Cl2Cu2O6Se2Sr [P2_1] was studied in r2SCAN+U, where its net spin moment equals 0.00 μB per atom.

Ba4YMg5 [P4/mmm] was studied in r2SCAN, where its net spin moment equals 0.02 μB per atom.

CaNbO6Sr2 [C2/m] was studied in r2SCAN, where its net spin moment equals 0.10 μB per atom.

Within r2SCAN+rVV10, Cl6HgPaRb2 [R3] is found to have a net spin moment of 0.10 μB per atom.

YMg14Zr [Pm] was studied in r2SCAN, where its net spin moment equals 0.00 μB per atom.

Within r2SCAN+U, MnNpO6Ra2 [Fm-3m] is found to have a net spin moment of 0.60 μB per atom.

Co3Hf2Zn2 [C2/m] was studied in r2SCAN, where its net spin moment equals 0.44 μB per atom.

Within r2SCAN+rVV10, Br4KOOs [C2/m] is found to have a net spin moment of 0.00 μB per atom.

Within r2SCAN, Fe4Sn4Zr3 [Pnma] is found to have a net spin moment of 0.00 μB per atom.

F8Hg2V [C2/m] was studied in r2SCAN+U, where its net spin moment equals 0.00 μB per atom.

Within r2SCAN, CoNiGa3 [Imma] is found to have a net spin moment of 0.00 μB per atom.

Within r2SCAN, RuTa3V [C2/m] is found to have a net spin moment of 0.00 μB per atom.